Crystal	Symmetry	Method	Result
tetragonal LiMn$_4$Ga$_8$	No. 139	r²SCAN	crystallographic density D$_x$ 6.53 g cm⁻³; energy relative to competing phases 48 meV per atom; energy of cohesion 3.04 eV per atom; DOS at the Fermi level 0.33 per eV per atom
trigonal Yb$_2$O$_2$Se	No. 164	r²SCAN	crystallographic density D$_x$ 9.13 g cm⁻³; energy relative to competing phases -24 meV per atom; energy of cohesion 5.44 eV per atom; DOS at the Fermi level 0.94 per eV per atom
cubic Cs$_2$MgGe$_4$	No. 216	r²SCAN	crystallographic density D$_x$ 4.28 g cm⁻³; energy relative to competing phases 43 meV per atom; energy of cohesion 2.89 eV per atom
rhombohedral EuTa$_2$W$_2$C$_5$	No. 166	r²SCAN	crystallographic density D$_x$ 13.43 g cm⁻³; energy relative to competing phases 175 meV per atom; energy of cohesion 7.42 eV per atom; DOS at the Fermi level 0.39 per eV per atom